Crystal	Symmetry	Case	Theory	Remark	E_a(Si, ⊥ c, 300 °C) for net transport, non-tracer [eV]	log10 D of Si (D in cm²/s, net transport, not tracer) at 100 °C, perpendicular to the c axis	log10 D of Si (D in cm²/s, net transport, not tracer) at 300 °C, perpendicular to the c axis	log10 D of Si (D in cm²/s, net transport, not tracer) at 400 °C, perpendicular to the c axis	pre-exponential factor of the net-transport (non-tracer) diffusion coefficient of Si in the basal plane [cm²/s]	Activation volume for net-transport (non-tracer) diffusion of Si in the basal plane [atomic volumes]
Hf2Si (dihafnium silicide)	No. 140	at stoichiometry	r²SCAN + transition-state theory with r²SCAN vibrations	this method missed its lab check on diffusion in compounds; a lower path may exist	6.31	-84.6	-54.8	-46.6	5	0.62